Computed values

We ran PBEsol ΔSCF on HSE06 geometries on a Ga atom (bonded to 3 N at 1.87 to 1.89 Å and 1 H at 1.91 Å; bonded to the added H; 3.5 Å into the Al0.25Ga0.75N from the interface at the N face (000-1) of Al0.25Ga0.75N) at interstitial H (charge +1; 5.4 Å into the Al0.25Ga0.75N from the interface at the N face (000-1) of Al0.25Ga0.75N) in a stack of Al2O3 on Al0.25Ga0.75N(0001) (remark: atoms' shifts narrowly missed their lab check; one small model of the interface; the glass has partly ordered) and found that its Ga 2p XPS chemical shift relative to the average binding energy inside defect-free Al₀.₂₅Ga₀.₇₅N is 1.29 eV, its Ga 2p initial-state shift with respect to the average binding energy in the interior of the Al₀.₂₅Ga₀.₇₅N without the defect is 1.37 eV and its contribution of final-state effects to the gallium 2p XPS peak shift from the mean position inside the Al₀.₂₅Ga₀.₇₅N without the defect is -0.08 eV.
When a Ga atom (neighbours O at 1.82, 1.83, 1.85 and 1.87 Å; nearest metal Ga at 3.03 Å) in amorphous indium gallium oxide with an atomic In:Ga ratio of 1:5 (undefected host, quenched structure no. 4) is calculated with LAK ΔSCF on r2SCAN geometries (remark: not checked against measurements; a learned potential made the glass), the Ga 2p binding energy relative to the average for gallium in the defect-free film is -0.01 eV.
When a Ga atom (neighbours O at 1.83, 1.85, 1.88 and 1.91 Å; nearest metal Ga at 2.90 Å; 1.93 Å from the defect) at an O vacancy (charge +2; the missing O was bonded to 2 Ga and 1 Zn; nearest metals Zn at 1.9 Å, Ga at 1.9 Å, Ga at 3.0 Å, Zn at 3.3 Å and Ga at 3.5 Å) in amorphous Ga-Zn oxide (Ga:Zn = 2:1) is calculated with LAK ΔSCF on r2SCAN geometries (remark: not checked against measurements; a learned potential made the glass; without the cell's charged background, about 0.2 eV higher per unit of positive charge), the Ga 2p binding energy relative to the average for gallium in the defect-free film is 0.86 eV.
When a Ga atom (with a share of the trapped electrons; neighbours O at 1.83, 1.91 and 1.94 Å; nearest metal Ga at 2.43 Å; 2.36 Å from the defect) at an O vacancy holding one H (charge -1; as H on metal; the missing O was bonded to 2 In and 1 Ga; nearest metals In at 1.6 Å, Ga at 2.4 Å, In at 2.4 Å, Ga at 2.8 Å and Zn at 3.1 Å) in amorphous 2:3:1 indium-gallium-zinc oxide is calculated with HSE06 ΔSCF on r2SCAN geometries (remark: not checked against measurements; a learned potential made the glass; metals trap two of the electrons, and in HSE06 such forms are almost never as stable as charge +1; without the cell's charged background, about 0.2 eV higher per unit of positive charge), the Ga 2p binding energy relative to the average for gallium in the defect-free film is -0.36 eV.
We ran LAK ΔSCF on r2SCAN geometries on the nearest metal to an H on metal at an O vacancy holding one H (charge -1; with two electrons trapped on metals) in low-density a-InGaZnO₄ model with ρ = 4.75 g·cm⁻³ (remark: not checked against measurements; a learned potential made the glass; without the cell's charged background, about 0.2 eV higher per unit of positive charge; most sites may ionize in a larger cell; some sites include a lasting rearrangement of the glass; most sites are probably less stable than at charge +1) and found that its Ga 2p binding energy minus its mean value in the defect-free film (averaged over 17 Ga sites) is -0.10 eV, its minimum Ga 2p core-level binding-energy shift over 17 Ga sites (relative to the Ga mean in the defect-free film) is -0.58 eV and its shift in Ga 2p core-electron binding energy (ΔCEBE) from the Ga average of the film without defects, maximum of 17 gallium sites is 0.60 eV.
When Li on Ga's site next to interstitial H in wurtzite GaN (space group P63mc) (charge -1, atom: Ga with 4 N at 1.91 to 1.97 Å and 1 Li at 2.66 Å, 2.7 Å from the defect) is calculated with r2SCAN ΔSCF (remark: such values missed their lab check, which had only other elements), the Ga 2p core-level binding energy shift from the defect-free crystal is -0.56 eV, the initial-state Ga 2p binding-energy shift with respect to the pristine crystal is -0.54 eV and the final-state contribution to the Ga 2p core-level shift relative to the perfect crystal is -0.02 eV.
We ran LAK ΔSCF on r2SCAN geometries on a Ga atom (neighbours O at 1.87, 1.88, 2.00 and 2.08 Å; H at 1.77 Å; nearest metal Ga at 2.87 Å; 1.77 Å from the defect) at an O vacancy holding two H (charge +2; as one H on metal and a hydroxyl; the missing O was bonded to 3 Ga; nearest metals Ga at 1.8 Å, Ga at 1.8 Å, Ga at 2.3 Å, Ga at 2.9 Å and Ga at 3.3 Å) in amorphous Ga2O3 (remark: not checked against measurements; a learned potential made the glass; without the cell's charged background, about 0.2 eV higher per unit of positive charge) and found that its Ga 2p binding energy relative to the average for gallium in the defect-free film is 0.65 eV.
When a Ga atom (with a share of the trapped electrons; neighbours O at 1.87, 1.93 and 2.01 Å; nearest metal In at 2.56 Å; 3.28 Å from the defect) at interstitial H (charge -1; as a hydroxyl; nearest metals In at 2.4 Å, Ga at 2.5 Å, Ga at 2.7 Å, In at 2.8 Å and In at 2.8 Å) in amorphous In-Ga-Zn oxide (In:Ga:Zn = 1:4:1) is calculated with r2SCAN ΔSCF (remark: not checked against measurements; a learned potential made the glass; metals trap two of the electrons, and in HSE06 such forms are almost never as stable as charge +1; includes a lasting rearrangement of the glass; without the cell's charged background, about 0.2 eV higher per unit of positive charge), the Ga 2p binding energy relative to the average for gallium in the defect-free film is -0.42 eV.
When a metal with a share of the trapped electrons at an O vacancy (charge 0) in amorphous gallium zinc oxide with an atomic Ga:Zn ratio of 5:1 is calculated with HSE06 ΔSCF on r2SCAN geometries (remark: not checked against measurements; a learned potential made the glass; some sites include a lasting rearrangement of the glass), the Ga 2p binding energy minus its mean value in the defect-free film (averaged over 60 Ga sites) is -0.41 eV, the minimum Ga 2p core-level binding-energy shift over 60 Ga sites (relative to the Ga mean in the defect-free film) is -1.06 eV, the shift in Ga 2p core-electron binding energy (ΔCEBE) from the Ga average of the film without defects, maximum of 60 gallium sites is 0.31 eV, the Ga 2p XPS BE shift variability between sites where the probed atom is Ga (1 SD, n = 60) is 0.29 eV, the Ga 2p XPS binding-energy shift from the element's average in the defect-free film (mean over the 50 sites 3-fold coordinated by O) is -0.42 eV and the Ga 2p XPS binding-energy shift from the element's average in the defect-free film (mean over the 10 sites 4-fold coordinated by O) is -0.36 eV.
We ran r2SCAN ΔSCF on the metal atom (of those within 4 Å) whose 1s level changes most at an O vacancy (charge +2) in amorphous Ga-Zn oxide (Ga:Zn = 1:2) (remark: not checked against measurements; a learned potential made the glass; without the cell's charged background, about 0.2 eV higher per unit of positive charge; some sites include a lasting rearrangement of the glass) and found that its Ga 2p binding energy minus its mean value in the defect-free film (averaged over 6 Ga sites) is 0.40 eV, its minimum Ga 2p core-level binding-energy shift over 6 Ga sites (relative to the Ga mean in the defect-free film) is -0.33 eV, its shift in Ga 2p core-electron binding energy (ΔCEBE) from the Ga average of the film without defects, maximum of 6 gallium sites is 0.95 eV, its Ga 2p XPS binding-energy shift from the element's average in the defect-free film (mean over the 3 sites 3-fold coordinated by O) is 0.77 eV and its Ga 2p XPS binding-energy shift from the element's average in the defect-free film (mean over the 3 sites 4-fold coordinated by O) is 0.02 eV.
We ran HSE06 ΔSCF on r2SCAN geometries on a Ga atom (neighbours O at 1.87, 1.90, 1.98, 2.00 and 2.09 Å; nearest metal In at 3.08 Å; 2.7 Å from the defect) at interstitial H (charge +1; as a hydroxyl; nearest metals Ga at 2.3 Å, In at 2.4 Å, In at 2.6 Å, Ga at 2.7 Å and In at 2.9 Å) in amorphous indium gallium oxide with an atomic In:Ga ratio of 1:2 (remark: not checked against measurements; a learned potential made the glass; without the cell's charged background, about 0.2 eV higher per unit of positive charge) and found that its Ga 2p binding energy relative to the average for gallium in the defect-free film is -0.03 eV.
We ran HSE06 ΔSCF on r2SCAN geometries on the Agᵢ defect in zinc-blende gallium arsenide (space group #216) (charge +1, atom: Ga with 4 As at 2.40 to 2.54 Å and 1 Ag at 2.62 Å, 2.6 Å from the defect) (remark: such values missed their lab check, which had only other elements; one k-point can split like atoms by about 0.3 eV) and found that its Ga 2p core-level binding energy shift from the defect-free crystal is 0.43 eV.
We ran HSE06 ΔSCF on r2SCAN geometries on a Ga atom (neighbours O at 1.83, 1.90 and 1.93 Å; H at 1.54 Å; nearest metal Zn at 2.82 Å; 1.54 Å from the defect) at an O vacancy holding one H (charge +1; as H on metal; the missing O was bonded to 1 In and 2 Ga; nearest metals Ga at 1.7 Å, In at 2.7 Å, Ga at 2.9 Å, Ga at 3.0 Å and Zn at 3.1 Å) in amorphous In-Ga-Zn oxide (In:Ga:Zn = 1:2:1) (remark: not checked against measurements; a learned potential made the glass; without the cell's charged background, about 0.2 eV higher per unit of positive charge) and found that its Ga 2p binding energy relative to the average for gallium in the defect-free film is -0.19 eV.
When a metal with a share of the trapped electrons at an O vacancy (charge 0) in amorphous indium gallium oxide with an atomic In:Ga ratio of 2:1 is calculated with HSE06 ΔSCF on r2SCAN geometries (remark: not checked against measurements; a learned potential made the glass; some sites may ionize in a larger cell; some sites aren't minima in HSE06; some sites include a lasting rearrangement of the glass), the Ga 2p binding energy minus its mean value in the defect-free film (averaged over 16 Ga sites) is -0.44 eV, the minimum Ga 2p core-level binding-energy shift over 16 Ga sites (relative to the Ga mean in the defect-free film) is -0.98 eV, the shift in Ga 2p core-electron binding energy (ΔCEBE) from the Ga average of the film without defects, maximum of 16 gallium sites is 0.10 eV, the Ga 2p XPS BE shift variability between sites where the probed atom is Ga (1 SD, n = 16) is 0.28 eV, the Ga 2p XPS binding-energy shift from the element's average in the defect-free film (mean over the 12 sites 3-fold coordinated by O) is -0.44 eV and the Ga 2p XPS binding-energy shift from the element's average in the defect-free film (mean over the 4 sites 4-fold coordinated by O) is -0.44 eV.
We ran HSE06 ΔSCF on a Ga atom (bonded to 5 O at 1.79 to 2.16 Å; 2.7 Å from the defect's centre; 4.7 Å into the amorphous InGaZnO4 from the interface) at an O vacancy with added N (charge +5; 2.8 Å into the amorphous InGaZnO4 from the interface) in a stack of amorphous SiO₂ on an amorphous InGaZnO₄ substrate (structural model 2) (remark: atoms' shifts narrowly missed their lab check; one small model of the interface; includes a wider rearrangement of the stack; an unsure alignment; atoms move off their sites; the defect has rebonded away from its first site) and found that its ΔBE(Ga 2p) vs. the interior mean of defect-free amorphous InGaZnO₄ is 1.08 eV.
When a Ga atom (bonded to 5 O at 1.85 to 2.09 Å; 2.2 Å from the defect's centre; 3.2 Å into the amorphous InGaZnO4 from the interface) at interstitial H (charge +1; 1.0 Å into the amorphous InGaZnO4 from the interface) in a stack of amorphous HfO2 on amorphous InGaZnO4 is calculated with HSE06 ΔSCF (remark: atoms' shifts narrowly missed their lab check; one small model of the interface), the Ga 2p core-level shift relative to the same atom in the defect-free structure is 0.72 eV.